gaseous RhH(NH2)2(CO)3 was studied in ωB97X-D3(BJ), where its permanent dipole moment equals 2.59 D.
Within ωB97X-D3(BJ), gaseous Sc(NH2)Cl2 is found to have a permanent dipole moment of 2.86 D.
Within ωB97X-D3(BJ), gaseous Rh(CH3)4F2 (remark: a species has a lower, rearranged form) is found to have a permanent dipole moment of 5.22 D.